DFT results

[r2SCAN+rVV10] CsRb(SH)(SeH) in P2/c: net spin moment = 0.00 μ_B/atom
[r2SCAN+U] (100)-oriented MnO₄Ti surface in P2₁/m, on: anion: anion-site hydrogen adsorption energy ΔE_ads = -0.92 eV
[hybrid DFT (HSE06)] aluminum phosphide (AlP) in Pbam: theoretical Eg^dir = 1.99 eV [expt.: AlP (zincblende, F-43m): smallest direct gap = 3.62 eV (298 K)]
[DFT (r2SCAN)] (001)-oriented Hf₂SiSn surface in Pmma: electron work function = 4.43 eV
[DFT (r2SCAN)] Ni₆SiTi in Fm3̄m: density = 8.17 g/cm3, formation energy ΔEcp relative to the most competing phases = 48 meV/atom, cohesive energy of the solid = 5.06 eV atom⁻¹, D(EF) = 0.25 per eV per atom
[r2SCAN+rVV10] LaLuS₃ in Pnma: density = 5.67 g/cm3, formation energy ΔEcp relative to the most competing phases = 9 meV/atom, cohesive energy of the solid = 6.07 eV atom⁻¹
[DFT (r2SCAN)] Cr2Zr2SiO12 in Pbcn, interstitial Cu: Cu binding energy (one added atom) = -0.04 eV, change in cell volume induced by one extra copper atom = -6.0 Å3, change in total magnetic moment of the cell on adding one Cu atom = 1 μ_B
[r2SCAN+rVV10] Hg₂MgTe₄Zn in I4̄2m, face: (0 0 1): weighted surface energy of the Wulff shape = 0.33 J/m^2, relative area of the most exposed facet family in the Wulff construction = 44 %, equilibrium crystal shape (ECS) flatness = 1.32, equilibrium crystal shape (ECS) elongation = 1, sphericity of the equilibrium crystal shape = 0.90, formation energy of a 5-nanometer particle = -0.370 eV atom⁻¹